{"compound": "polar orthorhombic (Pca21) ZrO2 with Ca on 3.12% of the cation sites and compensating vacancies on 1.56% of the O sites", "system": "clamped to the polar phase's (111) plane at +3% biaxial strain, in its own lowest orientation, one quasi-random Zr31CaO63 cell", "method": "DFT-PBEsol", "remark": "not checked against measurements", "relative energy with respect to the ferroelectric Pca2_1 film [meV per formula unit]": 0.0}
{"compound": "tetragonal (P42/nmc) phase of Hf₀.₅Zr₀.₅O₂ doped with La on 6.25% of cation sites, with 1.56% of the O sites vacant for charge compensation", "system": "on a (111) polar-phase template at -2% epitaxial strain, in its own energetically favored orientation, one Hf₁₅Zr₁₅La₂O₆₃ quasirandom configuration", "method": "HSE06 on r²SCAN+rVV10 geometries", "remark": "the same calculation in r2SCAN+rVV10 missed its lab check; the tetragonal cell is distorted, and is tetragonal only on average", "relative energy with respect to the ferroelectric Pca2_1 film [meV per formula unit]": -19.9}